Calculated properties

formula; symmetry; system; functional; thermoelectric power (TEP) at room temperature with doping of 1e+18 per cubic centimetre [μV/K]; thermoelectric power (TEP) at room temperature with doping of 1e+19 per cubic centimetre [μV/K]; thermoelectric power (TEP) at room temperature with doping of 1e+20 per cubic centimetre [μV/K]; thermoelectric power (TEP) at room temperature with doping of 1e+21 per cubic centimetre [μV/K]
Au2O3; Fdd2; holes; HSE06+SOC; 663; 465; 274; 113
ordered W₀.₅Mo₀.₅O₃; Amm2; holes; HSE06+SOC; 723; 524; 326; 131
ordered Mg₀.₅Zn₀.₅Se; I-42d; holes; r2SCAN+SOC; 548; 351; 170; 58
CaBi2B4O10; P-1; electrons; HSE06+SOC; -651; -453; -258; -76